Calculated properties

r2SCAN predicts that a Ga atom (bonded to 4 O; 3.55 Å from the defect) at an O vacancy holding one H (charge +1; as H on metal; the missing O was bonded to 2 In, 1 Ga and 1 Zn; nearest metals In at 2.0 Å, Zn at 2.1 Å, Ga at 2.2 Å, In at 2.8 Å and Zn at 3.2 Å) in amorphous form of InGaZnO4 (remark: not checked against measurements; a learned potential made the glass; without the cell's charged background, about 0.2 eV higher per unit of positive charge; with the core hole its sign may differ) has a Ga 1s binding energy shift without final-state effects, relative to the Ga average in the defect-free film of -0.02 eV and a Ga 1s binding energy shift in the initial-state approximation, relative to the same atom without the defect of 0.07 eV.